Relaxed structures from a DFT study of Zn on Pt's site at the 1/2⟨110⟩ edge dislocation in Pt (Fm-3m)

They can include metastable forms and reference structures, such as a clean host or a free molecule. Learned potentials proposed many of the starting structures, and made any amorphous part.

The defect in the dipole's cell (Pt743Zn), relaxed in PBEsol with the first 504 atoms held:
744
Lattice="43.3988 0 0 0.072 27.0599 2.4003 0 0 9.6012" pbc="T T T"
Pt 17.412 1.173 0.75
Pt 43.316 1.232 0.742
Pt 14.518 1.335 0.722
Pt 2.809 1.381 0.715
Pt 5.726 1.518 0.681
Pt 11.602 1.488 0.688
Pt 8.665 1.58 0.66
Pt 37.28 7.6 0.739
Pt 40.041 7.738 0.734
Pt 17.937 7.819 0.743
Pt 42.781 7.883 0.747
Pt 28.937 0.619 0.839
Pt 26.065 0.703 0.82
Pt 31.805 0.658 0.829
Pt 23.182 0.847 0.796
Pt 34.682 0.78 0.806
Pt 37.563 0.927 0.787
Pt 20.296 1.009 0.775
Pt 40.439 1.08 0.767
Pt 31.743 7.41 0.764
Pt 34.511 7.485 0.752
Pt 2.082 8.025 0.79
Pt 15.229 7.973 0.779
Pt 12.57 8.113 0.848
Pt 4.732 8.146 0.865
Pt 9.952 8.165 0.94
Pt 7.347 8.165 0.953
Pt 4.16 3.632 1.438
Pt 13.181 3.594 1.448
Pt 7.147 3.736 1.368
Pt 10.206 3.72 1.379
Pt 38.896 3.206 1.547
Pt 18.976 3.287 1.53
Pt 16.093 3.446 1.497
Pt 41.762 3.354 1.523
Pt 1.244 3.5 1.489
Pt 27.537 2.889 1.6
Pt 30.361 2.869 1.604
Pt 33.193 2.94 1.588
Pt 24.699 2.99 1.579
Pt 21.845 3.13 1.555
Pt 36.039 3.062 1.568
Pt 35.837 9.81 1.553
Pt 38.565 9.943 1.554
Pt 41.279 10.098 1.567
Pt 0.58 10.257 1.594
Pt 3.273 10.402 1.622
Pt 14.047 10.358 1.616
Pt 5.969 10.489 1.647
Pt 11.354 10.469 1.641
Pt 38.444 16.843 1.582
Pt 41.15 17.002 1.604
Pt 0.471 17.15 1.611
Pt 3.203 17.269 1.608
Pt 5.941 17.346 1.603
Pt 11.42 17.329 1.602
Pt 8.681 17.368 1.6
Pt 8.66 10.507 1.666
Pt 8.688 5.866 1.974
Pt 5.533 5.843 2.118
Pt 2.531 5.758 2.249
Pt 11.842 5.82 2.151
Pt 20.533 5.422 2.327
Pt 37.377 5.354 2.34
Pt 40.203 5.492 2.32
Pt 17.694 5.571 2.301
Pt 43.044 5.632 2.295
Pt 14.817 5.712 2.26
Pt 4.418 26.31 2.348
Pt 28.963 5.125 2.381
Pt 31.757 5.147 2.376
Pt 26.166 5.177 2.37
Pt 34.561 5.232 2.36
Pt 23.356 5.284 2.35
Pt 37.163 12.164 2.366
Pt 39.872 12.318 2.374
Pt 42.578 12.48 2.388
Pt 1.885 12.632 2.4
Pt 4.597 12.744 2.408
Pt 12.735 12.714 2.404
Pt 7.311 12.796 2.412
Pt 10.022 12.786 2.411
Pt 36.938 19.067 2.395
Pt 39.657 19.212 2.425
Pt 42.407 19.356 2.429
Pt 1.774 19.486 2.419
Pt 4.543 19.587 2.405
Pt 7.31 19.64 2.396
Pt 10.076 19.632 2.397
Pt 12.842 19.562 2.407
Pt 36.299 25.715 2.437
Pt 39.183 25.865 2.411
Pt 18.806 25.957 2.397
Pt 42.058 26.018 2.387
Pt 15.921 26.121 2.374
Pt 1.537 26.17 2.368
Pt 13.036 26.275 2.353
Pt 33.393 25.569 2.466
Pt 1.36 1.307 3.129
Pt 15.967 1.255 3.136
Pt 13.063 1.415 3.107
Pt 4.264 1.453 3.1
Pt 10.136 1.548 3.07
Pt 7.193 1.566 3.065
Pt 35.895 7.538 3.145
Pt 38.662 7.667 3.135
Pt 41.415 7.81 3.138
Pt 27.502 0.648 3.232
Pt 30.369 0.623 3.238
Pt 33.243 0.714 3.218
Pt 24.624 0.771 3.207
Pt 21.739 0.927 3.186
Pt 36.123 0.852 3.197
Pt 39.002 1.004 3.178
Pt 18.854 1.091 3.163
Pt 41.877 1.156 3.155
Pt 33.126 7.441 3.159
Pt 16.577 7.897 3.157
Pt 0.738 7.955 3.165
Pt 13.893 8.047 3.209
Pt 3.413 8.092 3.224
Pt 38.496 14.54 3.175
Pt 41.202 14.703 3.189
Pt 0.512 14.858 3.198
Pt 3.228 14.984 3.2
Pt 11.395 15.045 3.199
Pt 5.949 15.063 3.201
Pt 8.673 15.086 3.201
Pt 40.861 21.53 3.245
Pt 0.288 21.669 3.225
Pt 3.105 21.793 3.205
Pt 14.31 21.76 3.21
Pt 5.91 21.883 3.187
Pt 8.705 21.911 3.182
Pt 11.502 21.864 3.191
Pt 6.042 8.174 3.312
Pt 11.258 8.158 3.294
Pt 35.125 21.267 3.321
Pt 38.017 21.391 3.272
Pt 8.649 8.152 3.365
Pt 5.642 3.694 3.805
Pt 8.679 3.743 3.753
Pt 11.704 3.664 3.817
Pt 20.412 3.208 3.944
Pt 40.328 3.28 3.936
Pt 17.537 3.367 3.915
Pt 43.2 3.428 3.908
Pt 14.642 3.522 3.876
Pt 2.696 3.568 3.866
Pt 26.121 2.932 3.99
Pt 28.95 2.867 4.005
Pt 31.775 2.895 3.998
Pt 34.614 2.997 3.978
Pt 23.274 3.057 3.967
Pt 37.467 3.132 3.958
Pt 34.469 9.757 3.956
Pt 37.202 9.873 3.952
Pt 39.924 10.019 3.959
Pt 42.631 10.178 3.98
Pt 1.927 10.334 4.009
Pt 15.392 10.281 4.002
Pt 12.701 10.422 4.028
Pt 4.62 10.455 4.034
Pt 37.096 16.764 3.967
Pt 39.795 16.923 3.995
Pt 42.508 17.078 4.01
Pt 1.836 17.214 4.011
Pt 4.572 17.314 4.006
Pt 12.788 17.289 4.004
Pt 7.311 17.365 4.002
Pt 10.051 17.356 4.001
Pt 39.298 23.667 4.043
Pt 42.165 23.816 4.018
Pt 15.818 23.917 4.005
Pt 1.624 23.961 3.997
Pt 4.471 24.086 3.977
Pt 12.964 24.055 3.982
Pt 7.304 24.162 3.959
Pt 10.127 24.151 3.961
Pt 7.317 10.505 4.061
Pt 10.005 10.495 4.056
Pt 36.415 23.522 4.078
Pt 7.119 5.864 4.41
Pt 10.266 5.852 4.442
Pt 4.008 5.808 4.603
Pt 13.348 5.773 4.622
Pt 21.946 5.351 4.739
Pt 38.789 5.422 4.731
Pt 19.116 5.496 4.715
Pt 16.263 5.643 4.684
Pt 41.62 5.563 4.709
Pt 1.079 5.698 4.677
Pt 11.596 26.341 4.74
Pt 5.856 26.368 4.736
Pt 8.725 26.417 4.723
Pt 27.565 5.142 4.778
Pt 30.359 5.126 4.781
Pt 24.762 5.225 4.761
Pt 33.158 5.183 4.77
Pt 35.968 5.289 4.751
Pt 35.806 12.097 4.764
Pt 38.518 12.239 4.769
Pt 41.225 12.399 4.781
Pt 0.532 12.559 4.795
Pt 3.24 12.694 4.805
Pt 14.09 12.654 4.8
Pt 5.954 12.777 4.811
Pt 8.666 12.799 4.812
Pt 11.379 12.758 4.808
Pt 38.292 19.139 4.814
Pt 41.029 19.284 4.829
Pt 0.39 19.424 4.825
Pt 3.159 19.541 4.813
Pt 14.225 19.51 4.814
Pt 5.927 19.62 4.8
Pt 8.693 19.644 4.795
Pt 11.458 19.604 4.801
Pt 37.743 25.79 4.824
Pt 40.621 25.941 4.799
Pt 17.364 26.039 4.785
Pt 0.098 26.094 4.778
Pt 2.978 26.243 4.759
Pt 14.478 26.2 4.764
Pt 31.931 25.507 4.885
Pt 34.85 25.641 4.851
Pt 43.316 1.232 5.543
Pt 14.518 1.335 5.522
Pt 2.809 1.381 5.516
Pt 5.725 1.518 5.482
Pt 11.602 1.488 5.488
Pt 8.665 1.58 5.461
Pt 37.28 7.6 5.54
Pt 40.041 7.738 5.535
Pt 17.937 7.819 5.544
Pt 42.781 7.883 5.548
Pt 28.937 0.619 5.64
Pt 26.065 0.703 5.62
Pt 31.805 0.658 5.629
Pt 23.182 0.847 5.596
Pt 34.682 0.78 5.607
Pt 37.563 0.927 5.588
Pt 20.296 1.009 5.575
Pt 40.439 1.08 5.568
Pt 17.412 1.173 5.55
Pt 31.743 7.41 5.564
Pt 34.511 7.485 5.552
Pt 2.082 8.025 5.591
Pt 15.229 7.973 5.579
Pt 12.57 8.113 5.649
Pt 37.144 14.462 5.569
Pt 39.849 14.621 5.582
Pt 42.556 14.782 5.594
Pt 1.869 14.926 5.6
Pt 4.588 15.03 5.601
Pt 12.755 15.003 5.598
Pt 7.311 15.082 5.602
Pt 10.034 15.073 5.6
Pt 42.275 21.6 5.635
Pt 1.698 21.734 5.615
Pt 4.509 21.844 5.595
Pt 12.904 21.818 5.6
Pt 7.308 21.906 5.583
Pt 10.102 21.896 5.585
Pt 4.732 8.146 5.665
Pt 9.952 8.165 5.741
Pt 36.581 21.326 5.692
Pt 39.442 21.459 5.657
Pt 7.347 8.165 5.753
Pt 4.16 3.632 6.238
Pt 13.181 3.594 6.249
Pt 7.147 3.735 6.168
Pt 10.206 3.72 6.18
Pt 38.896 3.205 6.348
Pt 18.976 3.287 6.331
Pt 16.093 3.446 6.298
Pt 41.762 3.354 6.324
Pt 1.244 3.5 6.29
Pt 27.537 2.889 6.4
Pt 30.361 2.869 6.405
Pt 33.193 2.94 6.389
Pt 24.699 2.99 6.379
Pt 21.845 3.13 6.356
Pt 36.039 3.062 6.368
Pt 35.837 9.81 6.354
Pt 38.565 9.943 6.354
Pt 41.279 10.098 6.368
Pt 0.58 10.257 6.395
Pt 3.273 10.402 6.422
Pt 14.048 10.358 6.416
Pt 5.969 10.489 6.448
Pt 11.354 10.469 6.441
Pt 38.444 16.843 6.382
Pt 41.15 17.002 6.404
Pt 0.471 17.15 6.412
Pt 3.203 17.269 6.409
Pt 5.941 17.346 6.404
Pt 11.42 17.329 6.403
Pt 8.681 17.368 6.401
Pt 40.733 23.742 6.43
Pt 0.196 23.89 6.408
Pt 3.049 24.027 6.387
Pt 14.389 23.989 6.393
Pt 5.89 24.133 6.367
Pt 11.543 24.111 6.371
Pt 8.715 24.169 6.358
Pt 8.66 10.507 6.466
Pt 34.962 23.455 6.502
Pt 37.859 23.594 6.459
Pt 8.688 5.866 6.775
Pt 5.533 5.843 6.918
Pt 2.531 5.758 7.05
Pt 11.842 5.82 6.951
Pt 20.533 5.422 7.128
Pt 37.377 5.354 7.141
Pt 40.203 5.492 7.121
Pt 17.694 5.571 7.102
Pt 43.044 5.632 7.095
Pt 14.817 5.712 7.061
Pt 4.418 26.31 7.148
Pt 7.292 26.408 7.126
Pt 10.159 26.393 7.129
Pt 28.963 5.125 7.181
Pt 31.757 5.147 7.177
Pt 26.166 5.177 7.171
Pt 34.561 5.232 7.161
Pt 23.356 5.284 7.151
Pt 37.163 12.164 7.166
Pt 39.872 12.318 7.175
Pt 42.578 12.48 7.188
Pt 1.885 12.632 7.2
Pt 4.597 12.744 7.208
Pt 12.735 12.714 7.205
Pt 7.311 12.796 7.213
Pt 10.022 12.786 7.211
Pt 36.938 19.067 7.196
Pt 39.657 19.212 7.225
Pt 42.407 19.356 7.229
Pt 1.774 19.486 7.22
Pt 4.543 19.587 7.206
Pt 7.31 19.64 7.197
Pt 10.076 19.632 7.197
Pt 12.842 19.562 7.208
Pt 36.299 25.715 7.237
Pt 39.183 25.865 7.211
Pt 18.806 25.957 7.197
Pt 42.058 26.018 7.188
Pt 15.921 26.121 7.175
Pt 1.537 26.17 7.169
Pt 13.036 26.275 7.153
Pt 33.393 25.569 7.267
Pt 1.36 1.307 7.93
Pt 15.967 1.255 7.937
Pt 13.063 1.415 7.907
Pt 4.264 1.453 7.901
Pt 10.136 1.548 7.87
Pt 7.193 1.566 7.866
Pt 35.895 7.538 7.946
Pt 38.662 7.667 7.936
Pt 41.415 7.81 7.938
Pt 27.502 0.648 8.032
Pt 30.369 0.623 8.039
Pt 33.243 0.714 8.018
Pt 24.624 0.771 8.008
Pt 21.739 0.927 7.986
Pt 36.123 0.852 7.997
Pt 39.002 1.004 7.978
Pt 18.854 1.091 7.963
Pt 41.877 1.156 7.956
Pt 33.126 7.441 7.959
Pt 16.577 7.897 7.957
Pt 0.738 7.955 7.966
Pt 13.893 8.047 8.01
Pt 3.413 8.092 8.025
Pt 38.496 14.54 7.975
Pt 41.202 14.703 7.989
Pt 0.512 14.858 7.998
Pt 3.228 14.984 8.001
Pt 11.395 15.045 7.999
Pt 5.949 15.063 8.002
Pt 8.673 15.086 8.002
Pt 40.861 21.53 8.046
Pt 0.288 21.669 8.025
Pt 3.105 21.793 8.005
Pt 14.31 21.76 8.011
Pt 5.91 21.883 7.988
Pt 8.705 21.911 7.982
Pt 11.502 21.864 7.991
Pt 6.042 8.174 8.112
Pt 11.258 8.158 8.095
Pt 35.125 21.267 8.121
Pt 38.017 21.391 8.072
Pt 8.649 8.152 8.166
Pt 5.642 3.694 8.605
Pt 8.679 3.743 8.554
Pt 11.704 3.664 8.617
Pt 20.412 3.208 8.744
Pt 40.328 3.28 8.737
Pt 17.537 3.367 8.716
Pt 43.2 3.428 8.709
Pt 14.642 3.523 8.676
Pt 2.696 3.568 8.667
Pt 26.121 2.932 8.791
Pt 28.95 2.867 8.806
Pt 31.775 2.895 8.799
Pt 34.614 2.997 8.779
Pt 23.274 3.057 8.768
Pt 37.467 3.132 8.758
Pt 34.469 9.757 8.756
Pt 37.202 9.873 8.753
Pt 39.924 10.019 8.759
Pt 42.631 10.178 8.78
Pt 1.927 10.334 8.809
Pt 15.392 10.281 8.803
Pt 12.701 10.422 8.828
Pt 4.62 10.455 8.834
Pt 37.096 16.764 8.768
Pt 39.795 16.923 8.795
Pt 42.508 17.078 8.81
Pt 1.836 17.214 8.811
Pt 4.572 17.314 8.806
Pt 12.788 17.289 8.805
Pt 7.311 17.365 8.802
Pt 10.051 17.356 8.802
Pt 39.298 23.667 8.844
Pt 42.165 23.816 8.819
Pt 15.818 23.917 8.805
Pt 1.624 23.961 8.798
Pt 4.471 24.086 8.777
Pt 12.964 24.055 8.782
Pt 7.304 24.162 8.76
Pt 10.127 24.151 8.762
Pt 7.317 10.505 8.862
Pt 10.005 10.495 8.857
Pt 36.415 23.522 8.879
Pt 7.119 5.864 9.211
Pt 10.266 5.852 9.242
Pt 4.008 5.808 9.403
Pt 13.348 5.773 9.423
Pt 21.946 5.351 9.539
Pt 38.789 5.422 9.531
Pt 19.116 5.496 9.516
Pt 16.263 5.643 9.485
Pt 41.62 5.563 9.51
Pt 1.079 5.698 9.477
Pt 11.596 26.341 9.541
Pt 5.856 26.368 9.536
Pt 8.725 26.417 9.523
Pt 27.565 5.142 9.578
Pt 30.359 5.126 9.581
Pt 24.762 5.225 9.562
Pt 33.158 5.183 9.57
Pt 35.968 5.289 9.551
Pt 35.806 12.097 9.564
Pt 38.518 12.239 9.57
Pt 41.225 12.399 9.581
Pt 0.532 12.559 9.595
Pt 3.24 12.694 9.605
Pt 14.09 12.654 9.601
Pt 5.954 12.777 9.611
Pt 8.666 12.799 9.613
Pt 11.379 12.758 9.609
Pt 38.292 19.139 9.614
Pt 41.029 19.284 9.63
Pt 0.39 19.424 9.626
Pt 3.159 19.541 9.613
Pt 14.225 19.51 9.614
Pt 5.927 19.62 9.6
Pt 8.693 19.644 9.596
Pt 11.458 19.604 9.602
Pt 37.743 25.79 9.624
Pt 40.621 25.941 9.599
Pt 17.364 26.039 9.586
Pt 0.098 26.094 9.578
Pt 2.978 26.243 9.559
Pt 14.478 26.2 9.565
Pt 31.931 25.507 9.686
Pt 34.85 25.641 9.651
Pt 37.144 14.462 10.369
Pt 39.849 14.621 10.383
Pt 42.556 14.782 10.395
Pt 1.869 14.926 10.4
Pt 4.588 15.03 10.401
Pt 12.755 15.003 10.398
Pt 7.311 15.082 10.402
Pt 10.034 15.073 10.401
Pt 42.275 21.6 10.436
Pt 1.698 21.734 10.415
Pt 4.509 21.844 10.396
Pt 12.904 21.818 10.4
Pt 7.308 21.906 10.383
Pt 10.102 21.896 10.385
Pt 36.581 21.326 10.492
Pt 39.443 21.459 10.458
Pt 40.733 23.742 11.23
Pt 0.196 23.89 11.208
Pt 3.049 24.027 11.188
Pt 14.389 23.989 11.194
Pt 5.89 24.133 11.167
Pt 11.543 24.111 11.171
Pt 8.715 24.169 11.158
Pt 34.962 23.455 11.303
Pt 37.859 23.594 11.26
Pt 7.292 26.408 11.927
Pt 10.159 26.393 11.93
Pt 23.445 7.538 0.749
Pt 20.683 7.667 0.739
Pt 26.21 7.44 0.762
Pt 28.976 7.391 0.768
Pt 27.638 16.542 1.511
Pt 30.367 16.526 1.502
Zn 24.987 16.632 1.54
Pt 33.061 16.573 1.528
Pt 27.619 9.685 1.563
Pt 30.359 9.668 1.561
Pt 33.1 9.714 1.558
Pt 24.884 9.768 1.56
Pt 22.157 9.878 1.559
Pt 19.44 10.028 1.564
Pt 16.739 10.197 1.588
Pt 35.749 16.688 1.553
Pt 22.33 16.767 1.565
Pt 19.588 16.936 1.592
Pt 16.877 17.1 1.606
Pt 14.156 17.236 1.606
Pt 29.032 18.866 2.203
Pt 31.639 18.86 2.248
Pt 26.423 18.863 2.29
Pt 34.266 18.934 2.336
Pt 26.276 12.014 2.363
Pt 28.999 11.951 2.36
Pt 31.723 11.967 2.361
Pt 34.446 12.041 2.362
Pt 23.562 12.119 2.367
Pt 20.852 12.247 2.372
Pt 18.148 12.415 2.384
Pt 15.445 12.583 2.395
Pt 23.789 18.983 2.352
Pt 21.103 19.143 2.403
Pt 18.367 19.304 2.427
Pt 15.608 19.449 2.421
Pt 21.693 25.794 2.424
Pt 27.518 25.494 2.489
Pt 30.461 25.46 2.5
Pt 24.594 25.633 2.453
Pt 22.063 7.6 3.142
Pt 19.307 7.743 3.138
Pt 24.94 14.359 3.144
Pt 27.593 7.409 3.166
Pt 30.359 7.394 3.167
Pt 24.828 7.484 3.155
Pt 30.365 14.236 3.15
Pt 27.651 14.256 3.151
Pt 33.078 14.284 3.154
Pt 35.79 14.391 3.163
Pt 22.234 14.47 3.171
Pt 19.53 14.634 3.182
Pt 16.825 14.804 3.192
Pt 14.114 14.948 3.197
Pt 17.134 21.624 3.235
Pt 22.84 21.342 3.309
Pt 19.974 21.472 3.261
Pt 25.78 21.211 3.39
Pt 32.103 21.187 3.466
Pt 28.94 21.16 3.579
Pt 29.011 16.524 3.891
Pt 31.707 16.541 3.914
Pt 26.312 16.575 3.898
Pt 34.404 16.623 3.942
Pt 23.646 16.691 3.931
Pt 26.251 9.716 3.96
Pt 28.989 9.669 3.963
Pt 31.729 9.685 3.96
Pt 23.519 9.813 3.958
Pt 20.796 9.949 3.96
Pt 18.088 10.113 3.975
Pt 20.95 16.847 3.97
Pt 18.239 17.019 4
Pt 15.519 17.173 4.008
Pt 18.685 23.759 4.031
Pt 33.494 23.391 4.131
Pt 24.475 23.455 4.113
Pt 21.564 23.604 4.066
Pt 27.437 23.317 4.171
Pt 30.493 23.291 4.2
Pt 27.729 18.854 4.64
Pt 30.333 18.867 4.61
Pt 25.109 18.925 4.726
Pt 32.947 18.881 4.694
Pt 24.919 12.038 4.772
Pt 27.637 11.968 4.763
Pt 30.36 11.953 4.762
Pt 33.084 11.999 4.762
Pt 22.207 12.169 4.771
Pt 19.501 12.332 4.779
Pt 16.797 12.502 4.79
Pt 35.595 18.998 4.77
Pt 22.45 19.067 4.782
Pt 19.74 19.222 4.818
Pt 16.991 19.377 4.826
Pt 23.141 25.713 4.84
Pt 20.249 25.873 4.811
Pt 28.989 25.455 4.901
Pt 26.057 25.557 4.872
Pt 23.445 7.534 5.548
Pt 20.682 7.668 5.538
Pt 26.295 14.292 5.543
Pt 26.211 7.437 5.561
Pt 28.976 7.392 5.568
Pt 29.008 14.237 5.553
Pt 31.719 14.254 5.553
Pt 34.433 14.331 5.559
Pt 23.586 14.399 5.557
Pt 20.882 14.549 5.58
Pt 18.179 14.72 5.589
Pt 15.471 14.88 5.596
Pt 18.551 21.548 5.646
Pt 15.721 21.694 5.622
Pt 24.311 21.268 5.741
Pt 21.401 21.4 5.68
Pt 33.642 21.22 5.774
Pt 27.365 21.18 5.893
Pt 30.512 21.166 5.967
Pt 27.68 16.539 6.311
Pt 30.361 16.528 6.303
Pt 24.978 16.62 6.338
Pt 33.055 16.573 6.329
Pt 27.619 9.683 6.364
Pt 30.36 9.669 6.361
Pt 33.1 9.715 6.358
Pt 24.884 9.752 6.364
Pt 22.156 9.874 6.359
Pt 19.439 10.029 6.364
Pt 16.739 10.198 6.388
Pt 35.749 16.688 6.354
Pt 22.279 16.766 6.368
Pt 19.59 16.935 6.393
Pt 16.882 17.099 6.406
Pt 14.155 17.236 6.407
Pt 20.123 23.679 6.448
Pt 17.25 23.839 6.418
Pt 25.953 23.385 6.538
Pt 23.018 23.523 6.486
Pt 28.961 23.29 6.607
Pt 32.007 23.329 6.564
Pt 29.03 18.877 7.009
Pt 31.637 18.859 7.048
Pt 26.419 18.871 7.091
Pt 34.265 18.932 7.136
Pt 26.278 12 7.167
Pt 28.999 11.951 7.162
Pt 31.722 11.969 7.162
Pt 34.445 12.042 7.163
Pt 23.561 12.101 7.17
Pt 20.852 12.248 7.175
Pt 18.149 12.418 7.185
Pt 15.445 12.583 7.196
Pt 23.78 18.988 7.163
Pt 21.097 19.147 7.208
Pt 18.367 19.303 7.227
Pt 15.609 19.447 7.221
Pt 21.693 25.792 7.226
Pt 27.522 25.496 7.291
Pt 30.462 25.461 7.3
Pt 24.596 25.633 7.254
Pt 22.063 7.597 7.943
Pt 19.307 7.743 7.939
Pt 27.593 7.405 7.966
Pt 30.359 7.393 7.968
Pt 24.828 7.482 7.957
Pt 30.358 14.239 7.956
Pt 24.941 14.339 7.955
Pt 27.646 14.256 7.956
Pt 33.075 14.285 7.956
Pt 35.789 14.391 7.963
Pt 22.241 14.471 7.979
Pt 19.536 14.638 7.988
Pt 16.828 14.804 7.993
Pt 14.114 14.947 7.997
Pt 17.133 21.623 8.034
Pt 22.847 21.332 8.099
Pt 19.972 21.473 8.061
Pt 25.826 21.229 8.194
Pt 32.102 21.187 8.266
Pt 28.947 21.166 8.39
Pt 29.009 16.527 8.711
Pt 31.706 16.542 8.717
Pt 26.314 16.572 8.746
Pt 34.404 16.623 8.741
Pt 26.251 9.715 8.764
Pt 28.991 9.664 8.762
Pt 31.731 9.684 8.76
Pt 23.52 9.813 8.762
Pt 20.794 9.943 8.758
Pt 18.086 10.113 8.775
Pt 23.648 16.688 8.776
Pt 20.95 16.853 8.792
Pt 18.239 17.02 8.804
Pt 15.519 17.172 8.807
Pt 18.686 23.759 8.832
Pt 24.478 23.449 8.91
Pt 33.494 23.391 8.932
Pt 21.568 23.6 8.864
Pt 27.448 23.326 8.98
Pt 30.497 23.293 9.002
Pt 27.724 18.861 9.441
Pt 30.333 18.871 9.412
Pt 25.101 18.911 9.533
Pt 32.948 18.882 9.495
Pt 27.641 11.962 9.56
Pt 30.362 11.951 9.562
Pt 33.085 11.998 9.562
Pt 24.918 12.063 9.569
Pt 22.202 12.162 9.568
Pt 19.5 12.331 9.579
Pt 16.797 12.502 9.591
Pt 35.595 18.998 9.57
Pt 22.448 19.074 9.588
Pt 19.735 19.227 9.623
Pt 16.988 19.378 9.627
Pt 23.141 25.711 9.638
Pt 20.248 25.874 9.611
Pt 28.992 25.457 9.704
Pt 26.054 25.558 9.671
Pt 28.998 14.24 10.356
Pt 26.285 14.31 10.359
Pt 31.719 14.252 10.353
Pt 34.435 14.329 10.358
Pt 23.601 14.427 10.374
Pt 20.892 14.553 10.383
Pt 18.181 14.719 10.389
Pt 15.47 14.879 10.395
Pt 18.549 21.55 10.448
Pt 15.72 21.695 10.423
Pt 24.306 21.26 10.531
Pt 21.401 21.403 10.479
Pt 33.642 21.221 10.574
Pt 27.346 21.179 10.701
Pt 30.512 21.168 10.772
Pt 20.125 23.68 11.247
Pt 17.25 23.839 11.218
Pt 25.943 23.38 11.341
Pt 23.018 23.523 11.285
Pt 28.956 23.288 11.408
Pt 32.007 23.33 11.367
